First-principles data

Calculations on Ca incorporated on the Cu sublattice (CaCu) in Cu2HgSnTe4 in I-42m, #121 (substitution level 1/8) with DFT (r2SCAN) yield a unit-cell edge length a of 6.383 Å, a c-axis length of 12.41 Å, an average distance from the dopant site to its 4 nearest neighbors of 2.999 Å and a per-atom volume change ΔV/V0 of 3.916 %.
With DFT (r2SCAN), we obtain for the (10-10) surface of Mg3CuAl3Ge2 in P-62m, #189 (17.4 Å slab) a density of states N(E) averaged over approximately EF ± 0.2 eV of 0.219 states/eV per atom.
With DFT (r2SCAN), we obtain for Nb incorporated on the Ti sublattice (NbTi) in TiTaCr4 in F-43m, #216 (substitution level 1/4) a density of states N(E) averaged over approximately EF ± 0.4 eV of 0.733 states/eV per atom.
Calculations on a neutral Ag vacancy (VAg) (site 5 of 6) in γ-Ag9In4 (Ag-rich environment, 52 atoms per supercell) with DFT (r2SCAN) (remark: doubtful) yield an energy of formation of 0.41 eV.
Calculations on Cr4CoIr3C2 in Cm, #8 with SevenNet-l3i5 (machine-learned potential) yield a bulk modulus B of 275 GPa.
With HISS, we obtain for the (110) surface of CoNiCu in P4mm, #99 (3.5 Å slab) (remark: doubtful: it includes the strain energy of another functional's geometry) a γ_surf of 1.35 J m-2.
With DFT (PBEsol), we obtain for Ta incorporated on the Cu sublattice (TaCu) in L12 AuCu3 (substitution level 1/24) a density of states N(E) averaged over approximately EF ± 0.4 eV of 0.383 states/eV per atom.
Calculations on the (010) surface of In3GaNAs3 in Cm (8.1 Å film) with hybrid DFT (HSE06) yield an ionization energy of 5.53 eV.
Calculations on the (010) surface of Ga3Al2As4Sb in Cm, #8 (6.1 Å slab) with hybrid DFT (HSE06) yield an average distance from each atom to its closest neighbor of 2.467 Å, a height difference between the highest and lowest nuclei in the film of 4.866 Å and a minimum interatomic distance of 2.419 Å.
Calculations on Bi2STeCl2 in P3m1, #156 with PET-OMat-S+D3(BJ) (machine-learned potential) yield an elastic constant C44 of 9.09 GPa and a Hill-averaged Poisson ratio of 0.277.
Calculations on the (100) surface of Pb3S2Se in Immm, #71 (4.2 Å slab) with DFT (LDA) yield a calculated energy gap of 1.55 eV.
Calculations on the (110) surface of Sc4TiIn5 in P4/mmm (6.6 Å film) with DFT (LDA) yield a calculated energy gap of 0.00 eV.
With DFT (PBEsol), we obtain for Ti substituting for Sc in Ba3Sc2ZrO9 in P-3m1 (1 in 4) a substitution energy of -1.96 eV.
Calculations on the (110) surface of InGa2Sb3 in Cmc21 (4.3 Å film) with DFT (PBEsol) yield a calculated minimum direct band gap of 1.513 eV.
With DFT (PBEsol), we obtain for the (10-11) surface of V2Pd2C in R-3m, #166 (7.3 Å slab) a γ_surf of 2.19 J m-2.
Calculations on the (100) surface of Zn2InAl2 in I4/mmm, #139 (5.9 Å slab) with DFT (LDA) yield a density of states N(E) averaged over approximately EF ± 0.2 eV of 0.478 states/eV per atom.
Calculations on Zn incorporated on the Al sublattice (ZnAl) in AgAlSiS4 in I-4, #82 (substitution level 1/5) with DFT (PBEsol) (remark: doubtful) yield a substitution energy of 2.01 eV.
Calculations on the (11-20) surface of BaSiF6 in R-3m, #166 (7.2 Å slab) with hybrid DFT (HSE06) yield a calculated minimum direct band gap of 9.174 eV.
Calculations on C incorporated on the N sublattice (CN) (next to 3 Ga and 3 Sc) in Sc2GaAl2N5 in R-3m, #166 (5% C-doped) with hybrid DFT (HSE06) (remark: doubtful: the cell isn't fully relaxed) yield a calculated max. energy gap near EF of 1.992 eV and a calculated E_LUMO − E_HOMO of 0.000 eV.
With DFT (r2SCAN), we obtain for Cu2CdHfS4 in Fmm2 a CBM effective mass of 0.69 m₀.
With DFT (PBEsol), we obtain for a film, in (010) orientation, of Mg2PtAg3O6 (~14 Å slab cut parallel to {11-20} of the hexagonal parent structure, with Sr occupying the outermost Mg sites) a density of states N(E) averaged over approximately EF ± 0.2 eV of 0.572 states/eV per atom.
With DFT (PBEsol), we obtain for AgInSO in P2/m a V/N of 17.3 A^3/atom.
Calculations on C incorporated on the N sublattice (CN) (site 4 of 4) in Ta7NbN8 in C2, #5 (substitution level 1/24) with DFT (r2SCAN) yield a unit-cell edge length a of 6.475 Å, a b of 5.097 Å, a c-axis length of 10.54 Å, an average distance from the dopant site to its 6 nearest neighbors of 2.224 Å and a per-atom volume change ΔV/V0 of 0.284 %.
With hybrid DFT (HSE06), we obtain for a neutral In-on-Ga antisite in MgIn4Ga4 in I4/mmm (27-atom cell) a density of states N(E) averaged over approximately EF ± 0.4 eV of 0.361 states/eV per atom.